First-principles data

HSE06+D3(BJ)//r2SCAN+rVV10 gives a 2-atom Ir cluster on α-cristobalite SiO2(101) with 2.4 OSiMe3 and 2.4 OH per nm² (unreacted with the surface) (remark: the same calculation in r2SCAN+rVV10 missed its lab check; may include a change of the surface itself; an atom lies within the surface; rests on an intact structure that is metastable against reacting with the surface) an energy of the heaped or upright form less the flat-lying form of 0.02 eV.

r2SCAN+rVV10 gives Ag_6 supported on CH3-passivated Si(111), every top-layer Si atom capped by a single CH3 (unreacted with the surface) (remark: this method missed its lab check; may include a change of the surface itself) an energy of the heaped or upright form less the flat-lying form of 0.06 eV.

RPBE predicts that Sb_6/TiN(100) (clean surface) (unreacted with the surface) (remark: the same calculation in r2SCAN+rVV10 missed its lab check) has an energy of the heaped or upright form less the flat-lying form of -0.11 eV.